Simulation summary

With DFT (PBEsol), we obtain for NaLiTaNbO<sub>6</sub> in C2 a calculated smallest direct gap of 3.924 eV.
With PBE0@PBE, we obtain for GaAl<sub>4</sub>P<sub>3</sub>As<sub>2</sub> in Imm2 (+1% biaxial strain parallel to (001)) a calculated smallest direct gap of 2.783 eV.